Simulation summary

1. gas-phase dissociative ionization e⁻ + Zr(NMe2)(OH)2 → Zr(OH)2⁺ + NMe2 + 2 e⁻: ωB97M-V//ωB97X-D3(BJ) (remark: not checked against measurements) minimum energy thermochemically required for the reaction at 0 K 10.09 eV
2. the gas-phase dissociative ionization e⁻ + IrOF2 → IrOF + F⁺ + 2 e⁻: PBE0-D3(BJ)//ωB97X-D3(BJ) (remark: not checked against measurements) minimum energy thermochemically required for the reaction at 0 K 20.78 eV
3. electron-induced dipolar dissociation of gaseous Co(CO)2(NO)(NH3) into Co(CO)2(NH3)⁺ and NO⁻: PBE0-D3(BJ)//ωB97X-D3(BJ) (remark: not checked against measurements) minimum energy thermochemically required for the reaction at 0 K 7.63 eV
4. dissociative ionization of gaseous GeHFCl2 into GeFCl2 + H⁺ + 2 e⁻ by electron impact: B2GP-PLYP-D3(BJ)//ωB97X-D3(BJ) (remark: not checked against measurements) minimum energy thermochemically required for the reaction at 0 K 16.93 eV
5. gas-phase ion-pair formation e⁻ + ZrCl2(OMe) → ZrCl2⁻ + OCH3⁺ (rearranged) + e⁻: r2SCAN-D4//ωB97X-D3(BJ) (remark: not checked against measurements) minimum energy thermochemically required for the reaction at 0 K 11.20 eV
6. dissociation of an isolated AsOCl molecule into AsO and Cl⁻ upon capture of a free electron: CCSD(T)//ωB97X-D3(BJ) (remark: not checked against measurements) minimum energy thermochemically required for the reaction at 0 K -0.14 eV
7. dissociative ionization of gas-phase SnFBr by electron impact to give SnBr⁺ + F + 2e⁻: PBE0-D3(BJ)//ωB97X-D3(BJ) (remark: not checked against measurements) minimum energy thermochemically required for the reaction at 0 K 12.02 eV
8. dissociation of an isolated MoCl3Br molecule into MoCl3 and Br⁻ upon capture of a free electron: PBE0-D3(BJ)//ωB97X-D3(BJ) (remark: not checked against measurements) minimum energy thermochemically required for the reaction at 0 K -0.42 eV
9. gas-phase dissociative ionization e⁻ + SiCl4(PMe3) → SiCl4⁺ + PMe3 + 2 e⁻: ωB97M-V//ωB97X-D3(BJ) (remark: not checked against measurements) minimum energy thermochemically required for the reaction at 0 K 11.52 eV
10. the gas-phase dissociative electron attachment e⁻ + MoOF4 → MoOF3⁻ + F: CCSD(T)//ωB97X-D3(BJ) (remark: not checked against measurements; some of this molecule's thresholds have a large triples correction) minimum energy thermochemically required for the reaction at 0 K 2.08 eV
11. gas-phase dissociative electron attachment e⁻ + GaMe2I → GaMe2 + I⁻: PBE0-D3(BJ)//ωB97X-D3(BJ) (remark: not checked against measurements) minimum energy thermochemically required for the reaction at 0 K 0.47 eV
12. gas-phase dissociative electron attachment e⁻ + SiMe2Et → SiMeEt⁻ + CH3: CCSD(T)//ωB97X-D3(BJ) (remark: not checked against measurements) minimum energy thermochemically required for the reaction at 0 K 2.13 eV
13. gas-phase dissociative electron attachment e⁻ + InMe(OSiH3) → In(OSiH3)⁻ + CH3: r2SCAN-D4//ωB97X-D3(BJ) (remark: not checked against measurements) minimum energy thermochemically required for the reaction at 0 K 0.05 eV
14. electron-induced heterolytic cleavage of an isolated GeH2F molecule into F⁻ and the ion–neutral complex GeH2⁺: CCSD(T)//ωB97X-D3(BJ) (remark: not checked against measurements) minimum energy thermochemically required for the reaction at 0 K 9.74 eV
15. the gas-phase ion-pair formation e⁻ + P(CF3)2 → P(CF3)⁺ (rearranged) + CF3⁻ + e⁻: PBE0-D3(BJ)//ωB97X-D3(BJ) (remark: not checked against measurements) minimum energy thermochemically required for the reaction at 0 K 9.35 eV
16. dissociative electron attachment to gas-phase TiF(OH) forming OH⁻ and TiF: ωB97M-V//ωB97X-D3(BJ) (remark: not checked against measurements) minimum energy thermochemically required for the reaction at 0 K 3.49 eV
17. gas-phase dissociative electron attachment e⁻ + As(OMe)2 → As(OMe)⁻ + OCH3: B2GP-PLYP-D3(BJ)//ωB97X-D3(BJ) (remark: not checked against measurements) minimum energy thermochemically required for the reaction at 0 K 2.24 eV
18. the gas-phase dissociative ionization e⁻ + PCl2(OSiMe3) → PCl2⁺ + OSiMe3 + 2 e⁻: r2SCAN-D4//ωB97X-D3(BJ) (remark: not checked against measurements) minimum energy thermochemically required for the reaction at 0 K 12.84 eV
19. gas-phase dissociative ionization e⁻ + Nb(NtBu)Br2 → NbBr2 + NtBu⁺ (rearranged) + 2 e⁻: B2GP-PLYP-D3(BJ)//ωB97X-D3(BJ) (remark: not checked against measurements) minimum energy thermochemically required for the reaction at 0 K 11.80 eV
20. electron-impact fragmentation of ZnHCl gas into the cation ZnCl⁺ and the atomic anion H⁻: PBE0-D3(BJ)//ωB97X-D3(BJ) (remark: not checked against measurements) minimum energy thermochemically required for the reaction at 0 K 11.63 eV
21. the gas-phase dissociative electron attachment e⁻ + InHI2 → InI2⁻ + H: B2GP-PLYP-D3(BJ)//ωB97X-D3(BJ) (remark: not checked against measurements) minimum energy thermochemically required for the reaction at 0 K -0.73 eV
22. the gas-phase dissociative electron attachment e⁻ + NiO2 → NiO⁻ + O: CCSD(T)//ωB97X-D3(BJ) (remark: not checked against measurements; a ground state's spin is unsure) minimum energy thermochemically required for the reaction at 0 K 1.24 eV
23. gas-phase ion-pair formation e⁻ + EtSH → CH3CH2S⁺ (rearranged) + H⁻ + e⁻, parent molecule: ethanethiol: r2SCAN-D4//ωB97X-D3(BJ) (remark: not checked against measurements) minimum energy thermochemically required for the reaction at 0 K 10.04 eV
24. gas-phase EI fragmentation pathway Sc(NH2)2 + e⁻ → [Sc(NH2)]⁺ + NH2 + 2e⁻: CCSD(T)//ωB97X-D3(BJ) (remark: not checked against measurements) minimum energy thermochemically required for the reaction at 0 K 10.33 eV